DFT results

r2SCAN ΔSCF predicts that the complex formed by zinc on the gallium site and an oxygen-site vacancy in IGZO (#10) (Ga and Zn ordered in rows, charge +1, on the O site with 2 Ga at 1.88 to 2.15 Å and 2 Zn at 1.97 Å, atom: Zn with 4 O at 1.94 to 2.08 Å, part of the defect) (remark: such values missed their lab check, which had only other elements) has a Zn 2p core-level shift relative to the perfect crystal of 0.79 eV, an initial-state term of ΔEB(Zn 2p) (defective minus perfect crystal) of 1.00 eV and a final-state contribution to the Zn 2p core-level shift relative to the perfect crystal of -0.21 eV.